First-principles data

## interstitial Na in amorphous TiSi₂O₆, q = +1, cell-to-cell mean
PBEsol on r²SCAN geometries results
remark: not checked against measurements; a learned potential made the glass
barrier to migrate 10 Å from its lowest site: 0.56 eV

## interstitial Li in amorphous Si₂N₂O, q = +1, cell-to-cell mean
DD-PBE0 on r²SCAN geometries results
remark: not checked against measurements; a learned potential made the glass; may be too low, as a lower state was found; the guest binds to a flaw of the glass in some cells
barrier to migrate 10 Å from its lowest site: 1.33 eV

## single Mo interstitial in amorphous SiOₓ, x = 1.5, q = 0, cell-to-cell mean
PBEsol on r²SCAN geometries results
remark: not checked against measurements; the glass is a bond-switching model; an electronic state is unsure
barrier to migrate 10 Å from its lowest site: 4.43 eV

## an extra Li atom in amorphous MgAl2O4, charge +1, mean over cells
r2SCAN results
remark: not checked against measurements; a learned potential made the glass
barrier to migrate 10 Å from its lowest site: 1.63 eV

## interstitial Ru in amorphous TiO₂, q = 0, cell-to-cell mean
DD-PBE0 on r²SCAN geometries results
remark: not checked against measurements; a learned potential made the glass; a saddle is unconfirmed
barrier to migrate 10 Å from its lowest site: 2.21 eV

## an extra K atom in amorphous Ga2O3, charge +1, mean over cells
DD-PBE0 on r²SCAN geometries results
remark: not checked against measurements; a learned potential made the glass; a lower path may be missing
barrier to migrate 10 Å from its lowest site: 3.64 eV

## an extra Cu atom in amorphous HfSiO4, charge +1, mean over cells
PBEsol on r²SCAN geometries results
remark: not checked against measurements; a learned potential made the glass
barrier to migrate 10 Å from its lowest site: 1.04 eV

## an extra Mo atom in amorphous SiO2, charge +1, mean over cells
DD-PBE0 on r²SCAN geometries results
remark: the same calculation in r2SCAN missed its lab check; a learned potential made the glass
barrier to migrate 10 Å from its lowest site: 0.98 eV

## interstitial Ga in amorphous Si₂N₂O, q = +1, cell-to-cell mean
PBEsol on r²SCAN geometries results
remark: not checked against measurements; a learned potential made the glass; the guest binds to a flaw of the glass in some cells
barrier to migrate 10 Å from its lowest site: 2.62 eV

## an extra La atom in amorphous SiOₓ with x = 1.5, charge +1, mean over cells
DD-PBE0 on r²SCAN geometries results
remark: not checked against measurements; the glass is a bond-switching model; may be too low, as a lower state was found
barrier to migrate 10 Å from its lowest site: 2.15 eV

## single Rb impurity atom in fluorosilicate glass (FSG) (SiOF) with 7% F, q = +1, cell-to-cell mean
r2SCAN results
remark: not checked against measurements; the glass is a bond-switching model
barrier to migrate 10 Å from its lowest site: 1.27 eV

## one Ca atom inserted into an a-C:H network containing 36% hydrogen, q = +1, cell-to-cell mean
r²SCAN+rVV10 on r²SCAN geometries results
remark: not checked against measurements; the glass is a bond-switching model; charge or spin leaves the guest in some cells
barrier to migrate 10 Å from its lowest site: 1.82 eV

## an extra Zn atom in amorphous In2O3, charge +2, mean over cells
DD-PBE0 on r²SCAN geometries results
remark: not checked against measurements; a learned potential made the glass; a lower path may be missing
barrier to migrate 10 Å from its lowest site: 1.93 eV

## an extra La atom in amorphous SiO2, charge +1, mean over cells
HSE06 on r²SCAN geometries results
remark: the same calculation in r2SCAN missed its lab check; a learned potential made the glass; a lower path may be missing; an electronic state is unsure; a saddle is unconfirmed
barrier to migrate 10 Å from its lowest site: 2.94 eV

## extra Li atom in organosilicate low-k glass (SiCOH) with one methyl group bonded to each Si, q = +1, cell-to-cell mean
r²SCAN+rVV10 on r²SCAN geometries results
remark: not checked against measurements; the glass is a bond-switching model
barrier to migrate 10 Å from its lowest site: 0.92 eV

## extra Mg atom in organosilicate low-k glass (SiCOH) with one methyl group bonded to each Si, q = +2, cell-to-cell mean
HSE06 on r²SCAN geometries results
remark: not checked against measurements; the glass is a bond-switching model
barrier to migrate 10 Å from its lowest site: 2.12 eV

## an extra Cu atom in amorphous SrTiO3, charge +1, mean over cells
HSE06 on r²SCAN geometries results
remark: not checked against measurements; a learned potential made the glass
barrier to migrate 10 Å from its lowest site: 1.41 eV

## extra Mg atom in low-density amorphous SiO₂, q = +2, cell-to-cell mean
PBEsol on r²SCAN geometries results
remark: not checked against measurements; the glass is a bond-switching model
barrier to migrate 10 Å from its lowest site: 1.16 eV

## interstitial Ru in amorphous Si₂N₂O, q = 0, cell-to-cell mean
r2SCAN results
remark: not checked against measurements; a learned potential made the glass; the guest binds to a flaw of the glass in some cells
barrier to migrate 10 Å from its lowest site: 3.01 eV

## interstitial Ca in amorphous SiO₂, q = +2, cell-to-cell mean
HSE06 on r²SCAN geometries results
remark: not checked against measurements; a learned potential made the glass
barrier to migrate 10 Å from its lowest site: 0.96 eV

## interstitial Cu in amorphous Ge₂As₃Se₅, q = +1, cell-to-cell mean
HSE06 on r²SCAN geometries results
remark: not checked against measurements; a learned potential made the glass; the guest binds to a flaw of the glass in some cells
barrier to migrate 10 Å from its lowest site: 0.88 eV

## cobalt interstitial in hydrogenated SiCN glass, 39 at.% hydrogen, q = 0, cell-to-cell mean
r²SCAN+rVV10 on r²SCAN geometries results
remark: not checked against measurements; the glass is a bond-switching model
barrier to migrate 10 Å from its lowest site: 1.88 eV

## sodium interstitial in hydrogenated SiCN glass, 21 at.% hydrogen, q = +1, cell-to-cell mean
PBEsol on r²SCAN geometries results
remark: not checked against measurements; the glass is a bond-switching model; the guest binds to a flaw of the glass in some cells
barrier to migrate 10 Å from its lowest site: 1.63 eV

## germanium interstitial in hydrogenated SiCN glass, 39 at.% hydrogen, q = 0, cell-to-cell mean
DD-PBE0 on r²SCAN geometries results
remark: not checked against measurements; the glass is a bond-switching model; a lower path may be missing
barrier to migrate 10 Å from its lowest site: 3.11 eV

## interstitial In in amorphous Si₄O₅N₂, q = +1, cell-to-cell mean
r²SCAN+rVV10 on r²SCAN geometries results
remark: not checked against measurements; a learned potential made the glass
barrier to migrate 10 Å from its lowest site: 2.14 eV

## interstitial Cu in amorphous La₂Si₂O₇, q = +1, cell-to-cell mean
DD-PBE0 on r²SCAN geometries results
remark: not checked against measurements; a learned potential made the glass; a lower path may be missing
barrier to migrate 10 Å from its lowest site: 1.56 eV

## an extra Li atom in amorphous SiOCN with 11% H, charge 0, mean over cells
DD-PBE0 on r²SCAN geometries results
remark: not checked against measurements; the glass is a bond-switching model; charge or spin leaves the guest in some cells
barrier to migrate 10 Å from its lowest site: 1.32 eV

## interstitial metal atom, Na, in organosilicate low-k dielectric (SiCOH) with [CH3]/[Si] = 2/3, q = +1, cell-to-cell mean
DD-PBE0 on r²SCAN geometries results
remark: not checked against measurements; the glass is a bond-switching model
barrier to migrate 10 Å from its lowest site: 0.77 eV

## molybdenum interstitial in amorphous SiBCN with 8% hydrogen, q = 0, cell-to-cell mean
DD-PBE0 on r²SCAN geometries results
remark: not checked against measurements; the glass is a bond-switching model; an electronic state is unsure; the guest binds to a flaw of the glass in some cells; a lower path may be missing
barrier to migrate 10 Å from its lowest site: 4.88 eV

## an extra Mo atom in amorphous GeO2, charge 0, mean over cells
r²SCAN+rVV10 on r²SCAN geometries results
remark: not checked against measurements; a learned potential made the glass; an electronic state is unsure; a saddle is unconfirmed; a lower path may be missing; charge or spin leaves the guest in some cells
barrier to migrate 10 Å from its lowest site: 6.87 eV

## interstitial Li atom in normal-density a-SiO₂ generated by bond switching, q = +1, cell-to-cell mean
r²SCAN+rVV10 on r²SCAN geometries results
remark: not checked against measurements; the glass is a bond-switching model
barrier to migrate 10 Å from its lowest site: 0.64 eV

## an extra Tl atom in organosilicate glass (SiCOH) with two methyl groups to three Si, charge +1, mean over cells
r2SCAN results
remark: not checked against measurements; the glass is a bond-switching model
barrier to migrate 10 Å from its lowest site: 0.82 eV